DFT results

compound  system  method  remark  F···F separation in the transition state, a bond that is broken [angstrom]  lower limit of the imaginary vibrational frequency at the transition state [cm^-1]
Si(100)-(2×1) slab fully F-capped at the dimers, one F per dimer atom  etch step F2(g) → F (on a further Si and a further Si) + F (on a further Si), with the surface's Si-Si parted (the first reaction of F2 near the Si-Si back bond of (*Si)SiF3; once the site has reacted with 2 F2; Ge in place of one of the site's Si neighbours), 1.18 nm² cell  r2SCAN+rVV10  the saddle may be that of another motion  1.40  43